Calculated properties

r2SCAN meta-GGA gives the (1 0 1) Sr3Sn5 surface (Cmcm, no. 63) a surface energy per unit area of 0.52 J/m².

DFT (PBEsol) predicts that the (0 0 1) Sc4CSb2 surface (I4/mmm, no. 139) has a surface energy per unit area of 0.63 J/m².

r2SCAN meta-GGA predicts that the (1 3 0) Sr5Nb2O10 surface (Cmc21, no. 36) has a surface energy per unit area of 0.84 J/m².

r²SCAN+U predicts that the (100) surface of Mg6ZnMnO8 (P4/mmm) has a surface energy per unit area of 0.98 J/m².

r²SCAN+rVV10 gives the (01-12) ilmenite CdTiO3 surface (R-3, no. 148) a surface energy per unit area of 1.26 J/m².

r2SCAN meta-GGA gives the (1 0 0) TaMo3 surface (Pm-3n, no. 223) a surface energy per unit area of 2.91 J/m².

r²SCAN+rVV10 gives the (10-10) surface of TiW7 (R-3m) a surface energy per unit area of 4.02 J/m².

When TiO2 (rutile, P42/mnm) is measured, the mean surface energy is 2.2 J/m² (calorimetry). r2SCAN meta-GGA gives a (1 1 0)-oriented surface of TiO2(B) (C2/m, no. 12) a surface energy per unit area of 0.78 J/m².